TaSi7C8 in No. 8 by r²SCAN+SOC → N(E) within ~0.4 eV of EF 0.142 states/eV per atom
Ta4Cr2C3 in No. 156 by DFT-r2SCAN → N(E) within ~0.4 eV of EF 0.409 states/eV per atom
ScMnRuSi2 in I-4m2 by DFT-r2SCAN → N(E) within ~0.4 eV of EF 0.363 states/eV per atom, spin polarization near EF 14.94 %, maximum atom-resolved spin moment 3.046 μ_B
BaLa3Ag4 in No. 123 by DFT-PBEsol → N(E) within ~0.4 eV of EF 0.991 states/eV per atom
TiB in Pnma, Ga substituting for B, 25% Ga by HSE03 → N(E) within ~0.4 eV of EF 0.438 states/eV per atom
SrRh6SiAs3 in No. 187, neutral missing arsenic atom, periodic cell with 33 atoms by DFT-r2SCAN → N(E) within ~0.4 eV of EF 0.445 states/eV per atom
Y2Ge2Bi in No. 127 by DFT (LDA) → N(E) within ~0.4 eV of EF 0.575 states/eV per atom
La2PTe in No. 166 by OFR2 → N(E) within ~0.4 eV of EF 0.433 states/eV per atom
yttrium platinum borocarbide in No. 139 by DFT-HSE06 → N(E) within ~0.4 eV of EF 0.251 states/eV per atom
ReFeP in No. 62 by DFT-HSE06 → N(E) within ~0.4 eV of EF 0.145 states/eV per atom
PdGaF6 in P-1, neutral F vacancy (site 2 of 3), 32-atom cell by AM05 → N(E) within ~0.4 eV of EF 0.443 states/eV per atom
2H-tantalum(IV) selenide, tin at the tantalum position, 1 of 8 replaced by DFT (LDA) (remark: doubtful: the cell's symmetry or starting geometry may have kept it from a lower structure) → N(E) within ~0.4 eV of EF 0.642 states/eV per atom
SrMg6In2 in No. 123 by DFT-PBEsol → N(E) within ~0.4 eV of EF 0.420 states/eV per atom, max. Γ phonon freq. (computed cell) 242.9 cm⁻¹
Ba3Ga2Si2 in Immm by DFT-HSE06 → N(E) within ~0.4 eV of EF 0.316 states/eV per atom
TiMo3S2Se6 in Cm, N substituting for S (next to 3 Mo), 1 in 4 by HSE12s → N(E) within ~0.4 eV of EF 0.199 states/eV per atom
Mo6CoAg in No. 200, neutral cobalt on the silver site, periodic cell with 32 atoms by HSE12s → N(E) within ~0.4 eV of EF 0.541 states/eV per atom, spin polarization near EF 6.00 %, maximum atom-resolved spin moment 2.590 μ_B
Ti4ZnN2 in No. 63 by DFT-r2SCAN → N(E) within ~0.4 eV of EF 0.434 states/eV per atom
TaW3Mo4 in Pmmm, Re substituting for W (site 2 of 2), 1 in 12 by DFT-HSE06 → N(E) within ~0.4 eV of EF 0.362 states/eV per atom
SrAg6In4 in P3 by OFR2 → N(E) within ~0.4 eV of EF 0.388 states/eV per atom
MgCuIn4 in No. 140, silver at the magnesium position, 1 of 4 replaced by DFT-HSE06 (remark: doubtful) → N(E) within ~0.4 eV of EF 0.289 states/eV per atom
SrCu4As2 in No. 136, neutral missing copper atom, periodic cell with 28 atoms by DFT-PBEsol → N(E) within ~0.4 eV of EF 0.269 states/eV per atom
WMoRuIr in No. 47 by SG4 → N(E) within ~0.4 eV of EF 0.786 states/eV per atom
Ru2CoNi2Al3 in R3m, neutral Co vacancy, 32-atom cell by r²SCAN+rVV10 → N(E) within ~0.4 eV of EF 0.466 states/eV per atom, spin polarization near EF -33.13 %, total spin magnetic moment of the cell 10.28 μ_B, maximum atom-resolved spin moment 2.232 μ_B
Y4AuAl3 in No. 123 by HISS → N(E) within ~0.4 eV of EF 0.408 states/eV per atom
Mg2PtAg3O6 in No. 12 by DFT-r2SCAN → N(E) within ~0.4 eV of EF 0.459 states/eV per atom
CoRh15Al16 in No. 225 by DFT-r2SCAN → N(E) within ~0.4 eV of EF 0.311 states/eV per atom
Pd3Se2 in R3, Br substituting for Se, 1 in 14 by r²SCAN+SOC → N(E) within ~0.4 eV of EF 0.404 states/eV per atom
triiron aluminide in No. 225, silver at the iron position (next to 8 Fe), 1 of 24 replaced by LDA (VWN) → N(E) within ~0.4 eV of EF 1.053 states/eV per atom, spin polarization near EF -33.99 %, maximum atom-resolved spin moment 2.416 μ_B
YHg3 in No. 194, silver at the mercury position, 1 of 18 replaced by DFT-HSE06 → N(E) within ~0.4 eV of EF 0.444 states/eV per atom
BaIr2Ga9 in P6/mmm, Ru substituting for Ir, 1 in 4 by SG4 → N(E) within ~0.4 eV of EF 0.211 states/eV per atom
Ca2AgSi3 in Fmmm, Pd substituting for Ag, 1 in 4 by DFT (LDA) → N(E) within ~0.4 eV of EF 0.270 states/eV per atom
BaSrRu2O6 in No. 44 by optB88-vdW → N(E) within ~0.4 eV of EF 0.620 states/eV per atom, spin polarization near EF -5.69 %, maximum atom-resolved spin moment 1.009 μ_B